Simulation summary

polar orthorhombic ZrO2(110) on a Pd(111) substrate by r²SCAN+rVV10 (remark: this method missed its lab check) → static ε_zz of the film (z along the normal) 24.4
La2Zr2O7(110) on a Pt(110) substrate by r²SCAN+rVV10 (remark: this method missed its lab check) → static ε_zz of the film (z along the normal) 28.0